First-principles data

MoO2Br2 adsorbed on a full inhibitor layer of acetic acid (bound by AcOH + OH* → C2H3O2* + H2O; 3.4 per nm²), less one molecule per cell, on amorphous SiO<sub>2</sub> film surface with an areal OH density of 4.1/nm² (1.45 nm² supercell) was studied in transition-state theory on HSE06-D3(BJ)//r²SCAN+rVV10 (remark: not checked against measurements; one patch of a glass that a learned potential made; the slab has a lower form; with estimated vibrations), where its Arrhenius activation energy of molecular desorption (400 °C) equals 0.91 eV, its log10 of the rate constant of molecular desorption in s⁻¹ (250 °C) equals 8.9, its log10 of the rate constant of molecular desorption in s⁻¹ (400 °C) equals 10.9 and its log10 of the rate constant of molecular desorption in s⁻¹ (550 °C) equals 12.1.